Simulation summary

| compound | case | functional | remark | result |
|---|---|---|---|---|
| bilayer of GaSe-type Ga2SeTe (Te-Ga-Ga-Se from the bottom) on ZrSe2 sliding from AbC AccA to AbC BaaB stacking | stacking written from the bottom layer up, anion sites capitalized, lattice mismatch fully accommodated by strain | HSE06-D3(BJ) on r2SCAN+rVV10 geometries | not checked against measurements | change in the electrostatic potential step (vacuum above minus below) -92.9 mV; switchable 2D polarization (half the magnitude of the change in the vertical dipole per area) 0.411 pC/m |
| gas-phase abstraction Al(CH3CH(CH3)O)(CH3)2 + F → Al(CH3C(CH3)O)(CH3)2 + HF | - | transition-state theory with Eckart tunneling on r2SCAN-D4//ωB97X-D3(BJ) | in ωB97M-V at 300 °C it's limited by collisions, so only an upper bound; overstated, as the saddle lies below the reactants; the pair may be trapped as a complex | log10 of the rate constant in cm³ molecule⁻¹ s⁻¹ (100 °C, high-pressure limit) -9.3; log10 of the rate constant in cm³ molecule⁻¹ s⁻¹ (200 °C, high-pressure limit) -9.2; log10 of the rate constant in cm³ molecule⁻¹ s⁻¹ (300 °C, high-pressure limit) -9.2; log10 of the rate constant in cm³ molecule⁻¹ s⁻¹ (400 °C, high-pressure limit) -9.1 |
| the reactant complex of the gas-phase protolysis WBr4F + HF → WBr3F2 + HBr | doublet | PW6B95-D3(BJ)//ωB97X-D3(BJ) | not checked against measurements; strong spin-orbit coupling is left out | enthalpy at 298 K relative to the separated reactants -22.8 kJ/mol |
| Ge(111) surface with each topmost Ge atom bonded to one H atom | etch step (*Ge)GeH2(OH) + HF(g) → *GeH + GeH2F(OH)(g) (HF breaking the last Ge-Ge back bond), A_cell = 1.25 nm² | HSE06-D3(BJ)//r2SCAN+rVV10 | its k-points omit Γ, so the gap may be too wide | theoretical gap of the thin slab with its surface states (before the step) 1.82 eV; highest occupied level of the slab (before the step, relative to vacuum) -5.07 eV; lowest unoccupied level of the slab (before the step, relative to vacuum) -3.25 eV; theoretical gap of the thin slab with its surface states (at the transition state) 1.83 eV; theoretical gap of the thin slab with its surface states (after the step, with any gaseous product gone) 1.82 eV; highest occupied level of the slab (after the step, with any gaseous product gone, relative to vacuum) -4.87 eV |